{"formula": "TiZr2C3", "sg": "Immm", "xc": "DFT-HSE06", "remark": "doubtful: it includes the strain energy of another functional's geometry", "formation energy per atom [eV atom⁻¹]": -0.94}
{"formula": "ordered Zn0.4Hg0.6Te", "sg": "I-4m2", "xc": "DFT-HSE06", "theoretical bandgap [eV]": 0.68}
{"formula": "Zn3CdMg2S6", "sg": "P3m1", "xc": "RPA@r2SCAN", "formation energy per atom [eV atom⁻¹]": -1.14}
{"formula": "TaBa2KO5", "sg": "Immm", "xc": "HLE16", "remark": "doubtful", "conduction-band effective mass [m_e]": 1.26}
{"formula": "SnPb3SeTe3", "sg": "P4/mmm", "case": "+2% biaxial strain in the (001) plane", "xc": "DFT (LDA)", "atomic volume [Å3/atom]": 32.2}
{"formula": "GaAl4As4Bi", "sg": "I-4m2", "xc": "DFT (LDA)", "theoretical lowest direct band-gap energy E_dir [eV]": 0.495}
{"formula": "SnHf2N", "sg": "R3m", "xc": "PET-OMat-S (machine-learned potential)", "c44 [GPa]": 87.21, "VRH Poisson's ratio": 0.282, "polycrystalline P-wave velocity [km/s]": 4.586, "transverse elastic wave velocity in the polycrystal [km/s]": 2.526, "elastic-constant Debye temperature TD [K]": 327.3}
{"formula": "Ba2NiSi3", "sg": "Pmm2", "xc": "DFT-r2SCAN", "resistivity ρ at 300 K [micro-ohm cm]": 67.0}
{"formula": "Al2InScN4", "sg": "P-4m2", "case": "-2.4% biaxial strain in the (100) plane", "xc": "DFT-r2SCAN", "remark": "without LO-TO splitting", "highest phonon wavenumber at q = 0 (without LO–TO splitting) [cm-1]": 775}
{"formula": "θ-Al2Cu", "sg": "I4/mcm", "xc": "WC", "theoretical bandgap [eV]": 0.00, "experimental value": "band gap 0 eV (Al2Cu type, a metal, no gap)"}
{"formula": "Ru2MnHf", "sg": "P4/mmm", "xc": "DFT-HSE06", "softest optical mode frequency at q = 0 (negative if unstable) [cm-1]": 128.8}
{"formula": "CaNa2KH5", "sg": "Immm", "xc": "DFT-PBEsol", "theoretical lowest direct band-gap energy E_dir [eV]": 2.964}
{"formula": "ZnAg2GeSe2S2", "sg": "C2", "xc": "DFT-PBEsol", "atomic volume [Å3/atom]": 22.4}
{"formula": "InTi5", "sg": "P-62m", "case": "-0.5% biaxial strain in the (0001) plane", "xc": "DFT-r2SCAN", "softest optical mode frequency at q = 0 (negative if unstable) [cm-1]": 124.8}
{"formula": "AlNb2C", "sg": "R-3m", "case": "+3% biaxial strain in the (0001) plane", "xc": "DFT-PBEsol", "atomic volume [Å3/atom]": 15.1}
{"formula": "ordered SnS1.5Te0.5", "sg": "P-3m1", "case": "+0.5% biaxial strain in the (0001) plane", "xc": "HSE06+D3(BJ)", "atomic volume [Å3/atom]": 24.2}
{"formula": "AcLi2BSe4", "sg": "I-42m", "xc": "r2SCAN+D3(BJ)-ATM", "theoretical bandgap [eV]": 1.74}
{"formula": "Mo3SnS5Te3", "sg": "P3m1", "xc": "DFT-r2SCAN", "remark": "doubtful", "average DOS within approximately ±0.4 eV of the Fermi level [states/eV per atom]": 0.188}
{"formula": "Li2TlI3", "sg": "P-4m2", "case": "at 3 GPa", "xc": "DFT (LDA)", "theoretical bandgap [eV]": 2.17}
{"formula": "CrK2OCl5", "sg": "Cm", "xc": "DFT-HSE06", "formation energy per atom [eV atom⁻¹]": -1.45}
{"formula": "Ru2CaP2", "sg": "Fmmm", "xc": "PBEsol+DMFT", "largest lasting magnetic moment of any d shell in the paramagnetic regime [μB]": 0.046, "largest unscreened (instantaneous) d-shell local moment [μB]": 1.413, "quasiparticle mass enhancement": 1.073}
{"formula": "BCl", "sg": "P42/nmc", "case": "at 0.5 GPa", "xc": "PET-OMat-S+D3(BJ) (machine-learned potential)", "softest optical mode frequency at q = 0 (negative if unstable) [cm-1]": 31.38}
{"formula": "MgCaSbCl", "sg": "R-3m", "xc": "vdW-DF3-opt1", "formation energy per atom [eV atom⁻¹]": -1.47}
{"formula": "HfPdSi", "sg": "P-6m2", "xc": "PET-OMAD-S (machine-learned potential)", "G_VRH [GPa]": 71.36, "E_VRH [GPa]": 186.2, "c11 [GPa]": 289.1, "c12 [GPa]": 139.9, "c13 [GPa]": 115.2, "c33 [GPa]": 174.5}